CaMn4O8 (P-1) by DFT-HSE06 -> free path beyond which half of the heat is carried at 300 K by the Boltzmann equation in HSE06 31.7 nm, share of the heat-carrying phonons' scattering that is by four-phonon collisions at 300 K by the Boltzmann equation in HSE06 3.8 %, share of the lattice thermal conductivity in HSE06 at 300 K that is left in grains of 50 nm 59.3 %
VO (Pmmn, no. 59) by DFT-HSE06 -> free path beyond which half of the heat is carried at 300 K by the Boltzmann equation in HSE06 69.8 nm, share of the heat-carrying phonons' scattering that is by four-phonon collisions at 300 K by the Boltzmann equation in HSE06 6.4 %
GaCrSbO6 (P42nm, no. 102) by DFT-HSE06 -> free path beyond which half of the heat is carried at 300 K by the Boltzmann equation in HSE06 43.4 nm, share of the heat-carrying phonons' scattering that is by four-phonon collisions at 300 K by the Boltzmann equation in HSE06 2.9 %
LiGd2RuO6 (P21/c) by DFT-HSE06 -> free path beyond which half of the heat is carried at 300 K by the Boltzmann equation in HSE06 33.2 nm, share of the heat-carrying phonons' scattering that is by four-phonon collisions at 300 K by the Boltzmann equation in HSE06 8.3 %
MnIrO4 (I41md) by DFT-HSE06 -> free path beyond which half of the heat is carried at 300 K by the Boltzmann equation in HSE06 184.6 nm, share of the heat-carrying phonons' scattering that is by four-phonon collisions at 300 K by the Boltzmann equation in HSE06 2.0 %
FeTa2O6 (P42/mnm) by DFT-HSE06 -> free path beyond which half of the heat is carried at 300 K by the Boltzmann equation in HSE06 20.6 nm, share of the heat-carrying phonons' scattering that is by four-phonon collisions at 300 K by the Boltzmann equation in HSE06 13.0 %
MnSiO3 (C2/c) by DFT-HSE06 -> free path beyond which half of the heat is carried at 300 K by the Boltzmann equation in HSE06 3.5 nm, share of the heat-carrying phonons' scattering that is by four-phonon collisions at 300 K by the Boltzmann equation in HSE06 14.7 %
MnV4O12 (C2, no. 5) by DFT-HSE06 -> free path beyond which half of the heat is carried at 300 K by the Boltzmann equation in HSE06 10.6 nm, share of the heat-carrying phonons' scattering that is by four-phonon collisions at 300 K by the Boltzmann equation in HSE06 29.5 %
Cu2CoSiO5 (C2/m, no. 12) by DFT-HSE06 -> free path beyond which half of the heat is carried at 300 K by the Boltzmann equation in HSE06 35.2 nm, share of the heat-carrying phonons' scattering that is by four-phonon collisions at 300 K by the Boltzmann equation in HSE06 18.7 %, share of the lattice thermal conductivity in HSE06 at 300 K that is left in grains of 50 nm 63.4 %
Rb2Mn3Te4 (Ibam, no. 72) by DFT-HSE06 -> free path beyond which half of the heat is carried at 300 K by the Boltzmann equation in HSE06 7.8 nm, share of the heat-carrying phonons' scattering that is by four-phonon collisions at 300 K by the Boltzmann equation in HSE06 22.3 %
CaMnSi (P4/nmm) by DFT-HSE06 -> free path beyond which half of the heat is carried at 300 K by the Boltzmann equation in HSE06 44.5 nm, share of the heat-carrying phonons' scattering that is by four-phonon collisions at 300 K by the Boltzmann equation in HSE06 4.4 %
ZnNiGe2O6 (C2/c) by DFT-HSE06 -> free path beyond which half of the heat is carried at 300 K by the Boltzmann equation in HSE06 47.6 nm, share of the heat-carrying phonons' scattering that is by four-phonon collisions at 300 K by the Boltzmann equation in HSE06 12.4 %